ordered Mg0.8Cd0.2S [P3m1], (11-20) face, terminated by Mg4CdS5 over Mg4CdS5, from the bulk band edges
functional: HSE06
E_vac − E_VBM: 6.60 eV

C16H20CoN14S2 [P-1], (111) face, terminated by S (out of HNS) over CH, HN (out of HNS) and CH2, from the bulk band edges
functional: HSE06
E_vac − E_VBM: 6.55 eV

Ba3Sc4O9 [R-3], (01-12) face, terminated by O over Ba, from the bulk band edges
functional: r2SCAN
E_vac − E_VBM: 4.48 eV

K4Ru(NO2)6 [R-3], (10-11) face, terminated by O over KO, from the bulk band edges
functional: r2SCAN
E_vac − E_VBM: 5.73 eV

zavaritskite (BiOF), (001) face, terminated by F over Bi, from the bulk band edges
functional: r2SCAN
E_vac − E_VBM: 6.87 eV

MoN2 [P-6m2], (10-10) face, terminated by 2 N over Mo, from the bulk band edges
functional: r2SCAN
E_vac − E_VBM: 5.03 eV

Cu2CdGeSeS3 [Cm], (010) face, terminated by half a plane of CuS over CdGeSeS, from the bulk band edges
functional: r2SCAN
E_vac − E_VBM: 5.68 eV

Zn3(HPO4)(SeO3)2·H2O [P-1], (21-1) face, terminated by O over HO8Se, from the bulk band edges
functional: r2SCAN
E_vac − E_VBM: 7.52 eV

C12H22CaO14 [C2], (001) face, terminated by H over O, from the bulk band edges
functional: HSE06
E_vac − E_VBM: 6.94 eV

LiMg2RuH7 [P6_3/mmc], (10-11) face, terminated by MgH3 (out of LiMgH3) over H (out of MgH2), Ru, MgH (out of MgH2) and LiMgH3, from the bulk band edges
functional: r2SCAN
E_vac − E_VBM: 5.69 eV

NiSc7Br12 [R-3], (31-42) face, terminated by Sc over NiSc5Br12, from the bulk band edges
functional: r²SCAN+rVV10
E_vac − E_VBM: 3.70 eV

PdScF6 [P-1], (10-1) surface, ending in F over 2 F, from the bulk band edges
functional: HSE06
E_vac − E_VBM: 9.23 eV